According to r2SCAN, the (210) facet of argutite (GeO2) has an E_surf of 1.42 J/m².
According to r2SCAN, the (001) surface of K2TlBi2F10 (P4/mbm) (remark: may be polar) has an E_surf of 1.18 J/m².
At the r2SCAN+rVV10 level, Y3SbO7 (Amm2) shows a density ρ of 5.71 g cm⁻³ and a crystal binding energy relative to isolated atoms of 6.51 eV/atom.
At the r2SCAN level, Sr2LaTaO6 (P-1) shows a calculated band gap of 4.50 eV.
According to r2SCAN+rVV10, orthorhombic Cu2Se3 (Pnnm) has a formation enthalpy of -0.09 eV/atom.
At the r2SCAN+rVV10 level, CaAgBi (Pnma) shows a bulk modulus of 52 GPa.
At the r2SCAN+U level, Ni2ZrO5 (Pnnm) shows a calculated band gap of 1.17 eV.
At the HSE06 level, triclinic ZnGe2(NH3)2(CH3)2SeS3 (P1) shows a formation enthalpy of -0.37 eV/atom.
According to r2SCAN, tetragonal Ta2Ni8Cu2Zn5Al3 (P4/mmm) has a formation enthalpy of -0.34 eV/atom.
At the r2SCAN level, orthorhombic SrCaLu2O5 (Pbam) shows a formation enthalpy of -3.50 eV/atom.
At the r2SCAN level, orthorhombic CrCoP (Pnma) shows a bulk modulus of 175 GPa.
At the r2SCAN level, orthoferrite YbFeO3 shows a density ρ of 8.40 g cm⁻³, a formation energy ΔE_cp relative to the most competing phases of 22 meV atom⁻¹ and a crystal binding energy relative to isolated atoms of 5.62 eV/atom. Experimentally, it has a density of 8.35 g/cm³ (orthorhombic).
According to r2SCAN+rVV10, PtSb2S4 (P21/c) has a formation enthalpy of -0.37 eV/atom.
According to r2SCAN+rVV10, NbSbSe4 (P4122) has a formation enthalpy of -0.59 eV/atom.
According to r2SCAN, triclinic Sr2MnOS3 (P1) has a total magnetic moment per atom of 0.00 μ_B/atom.
According to HSE06, MgTi(BO3)2 (R-3) has a calculated band gap of 4.69 eV.